Computed values

InP, V_P, 1E20 defects/cc, defect charge +1, free-carrier scattering off by HSE06 (partly with r2SCAN force constants) + T-matrix and Boltzmann transport (remark: the same calculation in r2SCAN missed its lab check on dopants that give free carriers; the defect's scattering is probably a little low; a lower structure may have been missed; this charge state may not be the stable one) -> relative reduction in κ_ph (300 K) 79 %, thermal resistivity increment ΔW (300 K) 51 m K/kW
zinc blende BN, Hf substituting for B, 1E20 defects/cc, defect charge +1, free-carrier scattering off by HSE06 (partly with r2SCAN force constants) + T-matrix and Boltzmann transport (remark: the same calculation in r2SCAN missed its lab check on dopants that give free carriers; the defect's scattering is probably a little low; from a small supercell, whose images affect the defect strongly) -> relative reduction in κ_ph (300 K) 70 %, thermal resistivity increment ΔW (300 K) 2.6 m K/kW
4H-SiC (space group P6₃mc, hexagonal), Cd substituting for Si, polytype 4H, site Si_h, q = -2, N_def = 1E20 cm^-3, carrier scattering excluded, direction-averaged by r2SCAN + T-matrix and Boltzmann transport (remark: this method missed its lab check on dopants that give free carriers; the defect's scattering is probably a little low) -> relative reduction in κ_ph (300 K) 62 %, thermal resistivity increment ΔW (300 K) 3.8 m K/kW
corundum (Al₂O₃), Co substituting for Al, q = -1, S = 3/2, n_def = 1×10²⁰ cm⁻³, without phonon–carrier scattering, orientational average by PBEsol (partly with r2SCAN force constants) + T-matrix and Boltzmann transport (remark: the same calculation in r2SCAN missed its lab check on dopants that give free carriers; the defect's scattering is probably a little low; leaves out scattering by the defect's spin or reorientation) -> relative reduction in κ_ph (300 K) 17 %, thermal resistivity increment ΔW (300 K) 5.7 m K/kW
diamond (C), substitutional Au, defect conc. 1E20/cm3, q = -1, 2 unpaired e⁻, excl. free-carrier scattering by PBEsol (partly with r2SCAN force constants) + T-matrix and Boltzmann transport (remark: the same calculation in r2SCAN missed its lab check on dopants that give free carriers; leaves out scattering by the defect's spin or reorientation; rough, as its spin state depends on the k-points) -> relative reduction in κ_ph (300 K) 88 %, thermal resistivity increment ΔW (300 K) 3.2 m K/kW
Si, substitutional O, defect charge -1, 1 unpaired spin, O shifted off its lattice site, akin to an interstitial-vacancy complex, no phonon scattering by electrons or holes, 1E20 defects/cc by PBEsol (partly with r2SCAN force constants) + T-matrix and Boltzmann transport (remark: the same calculation in r2SCAN missed its lab check on dopants that give free carriers; leaves out scattering by the defect's spin or reorientation; from a small supercell, whose images affect the defect strongly; rough, as an atom is too loosely held to be harmonic; sensitive to a small gap between the defect's levels) -> relative reduction in κ_ph (300 K) 65 %, thermal resistivity increment ΔW (300 K) 14 m K/kW
zinc-blende GeSi (space group F-43m), Re on Ge's site, ordered model, charge -1, no free-carrier scattering, 1e20 defects/cm³ by r2SCAN + T-matrix and Boltzmann transport (remark: this method missed its lab check on dopants that give free carriers; the real, disordered material conducts heat much less well) -> relative reduction in κ_ph (300 K) 62 %, thermal resistivity increment ΔW (300 K) 13 m K/kW
ZnInGaO4 (space group R3m), W on Ga's site, ordered model, charge +3, no free-carrier scattering, 1e20 defects/cm³, averaged over directions by r2SCAN + T-matrix and Boltzmann transport (remark: this method missed its lab check on dopants that give free carriers; the defect's scattering is probably a little low; the real, disordered material conducts heat much less well; probably a little high, from the phonon mesh) -> relative reduction in κ_ph (300 K) 29 %, thermal resistivity increment ΔW (300 K) 16 m K/kW